Computed values

[strained cells' levels (r2SCAN, without spin-orbit coupling)] tetragonal Ag2BeGeO4 (I-4): valence-band deformation potential = 2.9 eV
[strained cells' levels (r2SCAN, without spin-orbit coupling)] CdZn2Te3 (Cc): valence-band deformation potential = 2.2 eV
[strained cells' levels (r2SCAN, without spin-orbit coupling)] paraelectric Sn2P2S6: valence-band deformation potential = 2.5 eV
[strained cells' levels (r2SCAN, without spin-orbit coupling)] tetragonal Rb5AuI4 (I4/mmm), temperature: 300, bands: hse06, carriers: holes, doping: 19: valence-band deformation potential = 1.1 eV
[strained cells' levels (r2SCAN, without spin-orbit coupling)] tetragonal CuBe2GaTe4 (I-4), temperature: 300, bands: hse06, carriers: holes, doping: 19: valence-band deformation potential = 1.5 eV
[strained cells' levels (r2SCAN, without spin-orbit coupling)] ZnGa2GeN4 (Pmn21), temperature: 600, bands: hse06, carriers: holes, doping: 19: valence-band deformation potential = 1.8 eV
[strained cells' levels (r2SCAN, without spin-orbit coupling)] monoclinic Zn2Ni3O8 (C2/m): valence-band deformation potential = 1.9 eV
[strained cells' levels (r2SCAN, without spin-orbit coupling)] GaAl4Sb5 (I-4), temperature: 900, bands: hse06, carriers: holes, doping: 19: valence-band deformation potential = 2.3 eV
[strained cells' levels (r2SCAN, without spin-orbit coupling)] monoclinic Cu2SiSe3 (Cc): valence-band deformation potential = 1.8 eV
[strained cells' levels (r2SCAN, without spin-orbit coupling)] Ag2GeO3 (P212121): valence-band deformation potential = 4.3 eV
[strained cells' levels (r2SCAN, without spin-orbit coupling)] orthorhombic LiCaN (Pnma): valence-band deformation potential = 3.2 eV
[strained cells' levels (r2SCAN, without spin-orbit coupling)] tetragonal AgZn2GaO4 (I-42m): valence-band deformation potential = 1.8 eV
[strained cells' levels (r2SCAN, without spin-orbit coupling)] orthorhombic ordered ZnSe0.25S0.75 (Pmm2), temperature: 600, bands: hse06, carriers: holes, doping: 19: valence-band deformation potential = 2.3 eV
[strained cells' levels (r2SCAN, without spin-orbit coupling)] monoclinic BiInS3 (P2_1/m): valence-band deformation potential = 1.7 eV
[strained cells' levels (r2SCAN, without spin-orbit coupling)] tetragonal Ag2ZnSiTe4 (I-4): valence-band deformation potential = 2.4 eV
[strained cells' levels (r2SCAN, without spin-orbit coupling)] tetragonal AgMg2GaSe4 (I-42m): valence-band deformation potential = 0.7 eV